Simulation summary

Crystal  System  Method  Remark  ¹⁷O quadrupolar coupling constant C_Q [MHz]
amorphous InGaZnO4 (cooled at 3 K/ps)  O atom (bonded to 1 In and 3 Ga; 3.68 Å from the defect) at an O vacancy holding two H (charge +2; as one H on metal and a hydroxyl; the missing O was bonded to 3 In and 1 Zn; nearest metals In at 2.1 Å, In at 2.1 Å, In at 2.6 Å, Zn at 2.7 Å and Ga at 3.2 Å)  HSE06 on r²SCAN geometries  such values missed their lab check; a learned potential made the glass  -2.86